Calculated properties

a free-standing (001) film of 6 cation layers cut from tetragonal (P42/nmc) Hf0.5Zr0.5O2, indexed on a 3.6 × 3.6 × 5.2 Å cell, Hf and Zr in alternate planes, with 1 × (O replaced by 2 F) on each face per 26 Å² cell by one-shot HSE06 on r2SCAN+rVV10 orbitals and geometries (remark: not checked against measurements; the film left that phase as it relaxed, and what it became depends on the search; the k-mesh can miss a band edge) → two-surface average ionization energy (IE) 8.94 eV, mean electron affinity of the two faces 3.12 eV, computed band-gap energy (counting any surface states) 5.82 eV
isolated slab with 3 metal-atom layers built from bulk P42/nmc ZrO$_2$ in the (100) orientation, indexed on a 3.6 × 3.6 × 5.2 Å cell, bare by HSE06 on r2SCAN+rVV10 geometries (remark: not checked against measurements; the film left that phase as it relaxed, and what it became depends on the search; the k-mesh can miss a band edge) → ionization energy of the surface with the higher vacuum level 8.38 eV, ionisation energy on the lower-vacuum-level side 8.28 eV, electron affinity of the surface with the higher vacuum level 2.90 eV, electron affinity relative to the lower of the film's two vacuum levels 2.81 eV, computed band-gap energy (counting any surface states) 5.47 eV
m-HfO$_2$ (111) slab in vacuum (P21/c, 5 cation layers), with 3 H2O taken up on each face per 49 Å² cell by r2SCAN+rVV10 (remark: the same calculation in HSE06 missed its lab check; sensitive to the arrangement of H; the k-mesh can miss a band edge) → ionisation potential from the bulk valence band maximum averaged over the two faces 6.67 eV